DFT results

[MS-B86bl] InGa2 (I4/mmm), +2% uniaxial strain along [100] (remark: doubtful: the k-mesh, or the interpolation on it, may be too coarse): density of states within about 0.2 eV of the Fermi energy = 0.372 states/eV per atom, average electron speed at the Fermi level = 12.25 10⁵ m/s